DFT results

Compound; Space group; System; Method; Remark; Result
a Si vacancy with added 4 H near the interface of nitrided SiO2 on 4H-SiC(11-20); -; 2.2 Å into the 4H-SiC from interface 1; HSE06 hybrid DFT; one site in one model; net spin polarization N↑ − N↓ in charge state 0 0.00 μB
the reaction MoF6* + SiH3* → MoF5* + SiH3F* on Mo(110); -; -; harmonic transition-state theory on r2SCAN+rVV10//rev-vdW-DF2; "the same calculation in rev-vdW-DF2 missed its lab check on barriers; an adsorbed state has a lower form, perhaps behind a barrier; only an estimate, as no saddle converged"; "log10(kf/s⁻¹) at 200 °C, per site at unit coverages -0.2; log10(kf/s⁻¹) at 300 °C, per site at unit coverages 2.0; log10(kf/s⁻¹) at 400 °C, per site at unit coverages 3.6"
gas-phase dissociative electron attachment e⁻ + Y(OMe)3 → Y(OMe)2⁻ + OCH3; -; -; ωB97M-V//ωB97X-D3(BJ); not checked against measurements; thermodynamic threshold energy at 0 K 3.95 eV
amorphous SiOₓ with x = 1.75 (modelled as Si40O70); -; reaction Si-O + NH3 → Si-NH2 + H-O of one molecule with one Si-O bond, at one 1.63 Å bond picked for a low transition state, with the attacked Si bonded to 4 O, and the leaving O to 2 Si at an angle of 140° to the bond, in the product; r2SCAN+rVV10; the glass is a bond-switching model; "Si(attacked)–O(leaving) distance 2.59 Å; internuclear distance r between the attacked silicon and the nitrogen of the attacking molecule 1.68 Å; r(N_mol···H_transferred) 3.48 Å; leaving O–transferred H separation 0.97 Å"
gaseous Hf(NCO); -; name: (isocyanato)hafnium; r2SCAN-D4//ωB97X-D3(BJ); not checked against measurements; "vertical ionization potential 6.79 eV; IE_ad 6.59 eV; electron affinity at the fixed neutral geometry 0.68 eV; adiabatic electron affinity (AEA) 0.69 eV; E(neutral) − E(anion) at the anion's equilibrium geometry 0.92 eV"
amorphous Ga-Zn oxide (Ga:Zn = 1:2); -; Zn atom (bonded to 3 O at 1.81 to 1.92 Å), defect-free, quenched sample 1; r2SCAN with semicore states; "such values missed their lab check; a learned potential made the glass"; ⁶⁷Zn quadrupolar coupling constant C_Q 56.2 MHz
beta-Si3N4; P63/m; C on Si's site next to interstitial H, net spin 1 μB at charge 0 and 0 μB at charge -1, in a metastable form at charge -1; DD-r2SCAN; "one charge is never the lowest (negative U); it has rearranged away from the named sites; such values missed their lab check"; "Eem^vert (e⁻ capture, initial q = 0) 1.03 eV; vertical optical ionization energy, electron to the conduction band, initial charge state -1 3.97 eV; classical (Franck-Condon) emission energy for radiative hole capture at charge -1 2.99 eV; vertical excitation energy from the VBM to the defect level, initial charge state 0 5.92 eV"
Pca2₁ ZrO2 with 6.25% Ce on the cation sites; -; (111) film at -2% biaxial strain, one quasi-random Zr30Ce2O64 cell, uniform polarization reversal with the polar and spacer layers swapping roles; DFT-LDA; not checked against measurements; "polarization reversal barrier 17.6 meV per formula unit; energy difference between the reversed and initial states at fixed dopant positions 0.0 meV per formula unit; spontaneous polarization Ps (half the switched charge along c) 55.7 μC cm⁻²"
amorphous Ga2O3; -; "H atom (neighbours Ga at 1.65 Å (which has 4 O), Ga at 1.70 Å (4 O); nearest O at 2.35 and 2.46 Å) at an O vacancy holding one H (charge 0; as H on metal; the missing O was bonded to 3 Ga; nearest metals Ga at 1.7 Å, Ga at 1.8 Å, Ga at 2.4 Å, Ga at 3.0 Å and Ga at 3.2 Å)"; HSE06 on r2SCAN geometries; "not checked against measurements; a learned potential made the glass; this form is never the stable one in HSE06"; "isotropic hyperfine coupling a_iso(¹H) -0.1 MHz; ¹H HFCC (smallest-magnitude principal component) -0.8 MHz; ¹H A-tensor principal value (middle by absolute value) -1.2 MHz; principal value of A(¹H) with the largest magnitude 1.8 MHz"
bare Ru(0001) slab; -; "C atom (bonded to 3 H and Si; one of 3 alike) of intact adsorbed SiMe3(OMe), coverage 0.99 per nm²"; r2SCAN on r2SCAN+rVV10 geometries; -; "Bader atomic charge q(C) in the electronic ground state -0.72 e; initial-state C 1s CLS range over like atoms (max − min) 0.39 eV"
aqueous W–O hydrolysis (cluster: WO2(OH)-OWO2OH, model for: WO3, reagent: H2O, assisting species: NH3); -; 3 further explicit waters, etchant at 1 mol/L, hydrolysis; PBE0-D3(BJ)/SMD//B3LYP-D4; "this method missed its lab check; the change with temperature is unreliable; the metal has fewer neighbors than in many solids, so may react far more easily than its film; the metal may hold too few waters; ωB97M-V's barriers on metals are below measured ones; forms with a further bridge, which can be much lower, were left out"; per-bond log10 TST rate (rate in s⁻¹) for 1 M etchant at T = 80 °C 7.3
amorphous Al2O3 with 7.2 F per nm²; -; reaction Al* + 3 F* + 2 SiH4(g) → Al vacancy + AlH2F(g) + 2 SiH3F(g) at a top Al atom (originally bonded to 2 O and 2 F), 1.11 nm² cell; rev-vdW-DF2//r2SCAN+rVV10; "r2SCAN+rVV10 missed its lab check on which materials etch; one patch of a glass that a learned potential made; the surface is metastable, as it has a lower form"; overall reaction energy per atom removed 3.84 eV
La4MgIr; F-43m; r2SCAN structure; r2SCAN + Boltzmann transport with a constant mean free path; not checked against measurements; "three-axis average of the transverse orbital MR at a field-mean free path product of 100 T nm 3.0 %; three-axis average of the transverse orbital MR at a field-mean free path product of 1000 T nm 88 %; three-axis-averaged longitudinal orbital magnetoresistance at Bλ = 100 T·nm 1.1 %; three-axis-averaged longitudinal orbital magnetoresistance at Bλ = 1000 T·nm 14 %"
SiO2(101) surface in the α-cristobalite phase with a silanol number of 4.9 OH/nm² (single silanols); -; etch step (*O)3SiH + HF(g) + H2O(g) → (*O)3SiF + H2(g) + H2O(g) (HF replacing H, with H2O as the proton's relay), 1.63 nm² cell; transition-state theory on r2SCAN+rVV10; this method missed its lab check on barriers; "log base 10 of the per-second reaction rate constant of the adsorbed species at 25 °C -9.2; log base 10 of the per-second reaction rate constant of the adsorbed species at 250 °C -0.4; log base 10 of the per-second reaction rate constant of the adsorbed species at 600 °C 4.2"
thermal atomic layer deposition of rhodium on the Rh(111) surface with [Rh(C2H4)2(acac)] followed by NH3 and then H2; -; doses: 10 Pa for 2 s then 100 Pa for 10 s then 100 Pa for 10 s, with 5 s purges, acac: acetylacetonate; a mean-field microkinetic model on r2SCAN+rVV10//rev-vdW-DF2 (worse than guessing on published processes); "this model missed its lab check; the model has no sink for the precursor's carbon, so any that stays limits growth; the slab's lower magnetic state isn't used"; ALD window lower temperature limit, 50–400 °C scan 175 °C
amorphous InGaZnO4 of low density (5.24 g/cm³); -; "O atom (bonded to 1 In and 2 Ga; 2.99 Å from the defect) at interstitial H (charge -1; as H on metal; nearest metals In at 1.8 Å, In at 2.8 Å, Ga at 3.0 Å, Zn at 3.2 Å and In at 3.3 Å)"; r2SCAN meta-GGA; "such values missed their lab check; a learned potential made the glass; usually not the lowest form at this charge; includes a lasting rearrangement of the glass"; "nuclear quadrupole coupling constant C_Q of ¹⁷O 4.59 MHz; EFG asymmetry parameter η 0.24"
lone indium atom on a free-standing one-layer 1T-HfS2 membrane with one missing S atom in the top face; -; where it lands from below; r2SCAN+rVV10; -; "atoms-in-molecules (AIM) charge on In 0.73 e; site-projected moment of In (Hirshfeld scheme) 0.00 μB; total magnetization 1 μB; minimum In–S separation 2.88 Å"
amorphous In-Ga-Zn oxide (In:Ga:Zn = 1:3:2); -; Zn atom (bonded to 5 O at 2.02 to 2.43 Å), defect-free, quenched sample 7; HSE06 on r2SCAN geometries; "such values missed their lab check; a learned potential made the glass"; ⁶⁷Zn quadrupolar coupling constant C_Q -16.3 MHz
the gas-phase dissociation RuHCl⁻ → RuH⁻ + Cl; -; -; ωB97M-V//ωB97X-D3(BJ); "not checked against measurements; spin-contaminated"; D(0 K) 5.15 eV
Mo(NtBu)2(NMe2)2 adsorbed on hydroxylated monoclinic HfO2(-111), with 2.3 terminal OH and 2.3 bridging OH per nm²; -; coverage 0.57 per nm², intact; r2SCAN+rVV10; -; "q_ads (Bader, net) 0.09 e; adsorption-induced vacuum level shift -0.71 eV"
ZrSiO4; I41/amd; In-for-Zr substitution; r2SCAN meta-GGA; -; "nearest-neighbour In–O distance, charge state 0 2.12 Å; indium displacement from the lattice site in the 0 charge state 0.11 Å; nearest-neighbour In–O distance, charge state -1 2.16 Å; indium displacement from the lattice site in the -1 charge state 0.00 Å"
the gas-phase dissociation MoMe(CO)2 → Mo(CO)2 + CH3; -; -; PBE0-D3(BJ)//ωB97X-D3(BJ); "not checked against measurements; a ground state's spin is unsure"; bond strength (BDE, 0 K) 2.52 eV
Si(001)–Si4O5N2 interface; -; "Si atom (bonded to 2 N at 1.63 to 1.76 Å and 2 O at 1.67 to 1.68 Å; 1.6 Å from the defect's centre; 2.8 Å into the amorphous Si4O5N2 from the interface) at an N dangling bond (backed by two Si) (charge -1; 3.8 Å into the amorphous Si4O5N2 from the interface) in a stack"; PBEsol ΔSCF on HSE06 geometries; "atoms' shifts narrowly missed their lab check; one small model of the interface; the frozen core made Si's shifts 12% too large in test molecules; includes this model's interface dipole"; "silicon 2p core-electron binding energy relative to its average inside the Si with the defect absent 1.21 eV; Si 2p binding energy shift due to initial-state effects, relative to the line averaged over the silicon interior before the defect is introduced -0.44 eV; Si 2p XPS shift, screening part (ref. average peak position inside defect-free silicon) 1.65 eV"
the gas-phase reaction AlH(N(CH3)2)2 → AlH2(N(CH3)2) + CH3NCH2; -; -; rev-vdW-DF2//PBE0-D3(BJ); the same calculation in ωB97M-V missed its lab check; molar enthalpy of reaction at 298 K 157.1 kJ/mol